At the r2SCAN+rVV10 level, BaPo (space group Fm-3m) shows a volume of 45.6 Å³/atom.

At the r²SCAN level, trigonal PbZn2F6 (space group P-31m, trigonal) shows a volume of 14.4 Å³/atom.

According to r²SCAN, orthorhombic V4Si2C (space group Pbam, orthorhombic) has a volume of 12.2 Å³/atom.

At the r²SCAN level, orthorhombic Mn5Ga2B2 (space group Cmce, orthorhombic) shows a volume of 11.5 Å³/atom.